clean Co(0001) surface, surface Co atom (bonded to H and 9 Co, and to S of the adsorbate; 0.2 Å above the adsorbate-free surface's top heavy atom; one of 2 alike) beside reacted H2S (split into S (on Co) and 2 × H (on Co)), at a coverage of 1.19/nm²
functional: r2SCAN ΔSCF on r2SCAN+rVV10 geometries
remark: other products may be lower; about the mean of a spin-split line
core-level Co 2p3/2 binding-energy shift (relative to the substrate's own line): -0.06 eV
initial-state part of the Co 2p3/2 shift (relative to the substrate's own line): -0.05 eV
final-state (screening) part of the Co 2p3/2 shift (relative to the substrate's own line): -0.01 eV

clean CoSi$_2$(111) surface with Si–Co–Si trilayer termination, surface Co atom (bonded to 7 Si, and to Cl of the adsorbate; 0.5 Å below the adsorbate-free surface's top heavy atom) beside reacted SiHCl3 (split into Cl2Si (on Co and Si), H (on Si) and Cl (on Co and Si)), at a coverage of 0.91/nm²
functional: PBEsol ΔSCF on r2SCAN+rVV10 geometries
remark: its lab check passed, but had no case like this; other products may be lower
core-level Co 2p3/2 binding-energy shift (relative to the substrate's own line): -0.27 eV